Calculated properties

Compound & Symmetry & Method & ΔE_f [eV per atom] \\
\hline
SnGeTeSe & R3m & r2SCAN+rVV10 & -0.23 \\
monoclinic thallium manganese oxide TlMn4O8 & Cm & r2SCAN meta-GGA & -1.92 \\
Be2GeO4 & Cmc21 & r2SCAN meta-GGA & -2.38 \\
cubic scandium nickel zinc boride Sc2Ni20ZnB6 & Fm-3m & r2SCAN meta-GGA & -0.38 \\